First-principles data

Compound & System & Method & Remark & Result \\
\hline
freestanding Hf₀.₅Zr₀.₅O₂ membrane with (111) faces and 5 cation layers, derived from the centrosymmetric Pbcn polymorph & clean film at a biaxial strain of +3%, Hf planes alternating with Zr planes, indexed to a 4.9 × 5.7 × 5.2 Å bulk cell & one-shot HSE06 on r²SCAN+rVV10 orbitals and geometries & not checked against measurements; it may have no barrier to the lower form; only metastable & surface energy (mean of both faces, relative to the equally strained crystal) 1.26 J/m²; energy relative to the bulk monoclinic (P21/c) phase without strain 548.3 meV per cation \\
Langmuir–Hinshelwood step AlI(a) + H(a) → Al(a) + HI(a) on the (110) face of Mo & - & optB88-vdW//rev-vdW-DF2 & this method puts whole depositions too far uphill & reaction energy (each species adsorbed separately) 1.95 eV \\
amorphous SiO₂ slab bearing 4.1 surface Si-CH₃ groups per nm² & reaction C-H* + RuO4 → C-(RuO4·H)*, 1.45 nm² slab cell, gas phase at 10 Pa & transition-state theory on HSE06-D3(BJ)//r²SCAN+rVV10 & r2SCAN+rVV10 missed its lab check on sticking probabilities; a lower, reacted state exists; may include the release of crowding strain; one patch of a glass that a learned potential made; the product can fall back, so it assumes a further step that takes 1 s; the slab may have a lower form & log10 of the net rate per site in s⁻¹, ignoring competing reactions (150 °C) -7.3; log10 of the net rate per site in s⁻¹, ignoring competing reactions (250 °C) -5.8; log10 of the net rate per site in s⁻¹, ignoring competing reactions (350 °C) -4.8; log10 of the net rate per site in s⁻¹, ignoring competing reactions (450 °C) -4.1 \\
loss of one H atom from adsorbed NH₃ to the Ir(111) surface, leaving NH₂* and H*, at a NH precoverage of 7.8 per nm² & periodic surface cell of 1.03 square nanometres & rev-vdW-DF2 & not checked against measurements & reaction energy (each species adsorbed separately) 0.34 eV \\